Computed values

1. SnZrS4 (P2/m, #10), two-dimensional crystal, 1 layer: HSE03 ionization energy 7.05 eV